Simulation summary

[ωB97M-V//r²SCAN+rVV10] bare zinc-blende ZnS(110), etch step *ZnBr + HBr(g) → *ZnBr-Br + H (on 1 S), where Br is shared with Zn (HBr splitting its H-Br bond; once the site has reacted with 1 HBr), 1.22 nm² cell (remark: not checked against measurements; a higher saddle may lie on the way; the saddle covers only a later part of the step; the saddle covers only part of the step): reverse reaction barrier = 0.18 eV
[ωB97M-V//r²SCAN+rVV10 with a CCSD(T) cluster correction] β-Si₃N₄(0001) surface with 6.0 NH₂ and 6.0 NH groups per nm², etch step (*N)SiF3 + HCl(g) + H2O(g) → *NH + H2O(g) + SiClF3(g) (HCl breaking the last Si-N back bond, with H2O as the proton's relay; once the site has reacted with 2 HF; the site also has a dative bond), 1.50 nm² slab cell (remark: r2SCAN+rVV10 missed its lab check on barriers; a higher saddle may lie on the way; other bonds change too; the by-product is still bonded; the reference surface relaxed to a lower form; the saddle covers only a later part of the step; the saddle covers only part of the step): reverse activation barrier relative to the adsorbed products = 1.26 eV